Crystal, Case, Functional, Remark, Arrhenius parameter Ea for the rate constant from the adsorbed state at 250 °C [eV], "lg(k/s⁻¹) for the reaction starting from the adsorbed state, 250 °C", log10(k_rev/s⁻¹) at 250 °C, log10 of the reaction probability per impingement at T = 250 °C
a-SiO₂ (4.1 OH/nm²), "reaction O-H* + MoO2Br2 → O-MoO2Br* + HBr, lateral cell area 1.45 nm², under 10 Pa of gas", transition-state theory on ωB97M-V//r²SCAN+rVV10, r2SCAN+rVV10 missed its lab check on sticking probabilities; one patch of a glass that a learned potential made; the slab has a lower form, 0.75, 5.3, 9.0, -5.2